At the MACE-MPA-0 (machine-learned potential) level, Sn2TiSr2BaO9 (#156) shows a volume of 14 Å³/atom.